compound & symmetry & case & functional & computed band gap [eV] & lab value \\
\hline
Zn$_{2}$STe & P3m1, #156 & - & N12 & 0.52 & ZnS0.5Te0.5 (alloy): band gap = 2.36 eV \\
Zr$_{2}$N$_{2}$O & C2/m, #12 & - & r2SCANh & 3.23 & - \\
NbMo$_{2}$Cu intermetallic & P4/mmm, #123 & - & SOGGA & 0.00 & - \\
Nb$_{4}$Rh$_{4}$SbP$_{3}$ & P-43m, #215 & - & DFT (PBEsol) & 0.00 & - \\
TiTaPtAl$_{3}$ intermetallic & Amm2, #38 & - & hybrid DFT (HSE06) & 0.00 & - \\
BeZn$_{4}$Se$_{3}$Te$_{2}$ & Imm2, #44 & -1.5% strain along [010], no Poisson relaxation & RS-DDH & 2.37 & - \\
Sr$_{2}$LuWO$_{6}$ (strontium lutetium tungsten oxide) & C2/m, #12 & sheared by +2.25% between the [100] and [010] axes & DFT (r2SCAN) & 0.00 & - \\
KGaGeSe$_{2}$S$_{2}$ & C2, #5 & - & DFT (r2SCAN) & 2.73 & - \\
MgCu$_{2}$SnS$_{4}$ (magnesium copper tin sulfide) & I-42m, #121 & - & LDA+U & 0.79 & band gap = 1.6 eV \\
TlGaO2Cl2 & C2/c & - & HSE06+D3(BJ) & 3.13 & - \\
Mg$_{2}$Cd$_{3}$S$_{2}$Se$_{3}$ & R3m, #160 & lattice parameters set to Mg$_{2}$Zn$_{3}$S$_{2}$Se$_{3}$ values & DFT (PBEsol) & 1.25 & - \\
K$_{2}$BaMo$_{2}$O$_{8}$ (potassium barium molybdenum oxide) & R-3m, #166 & - & r2SCAN0 & 7.05 & - \\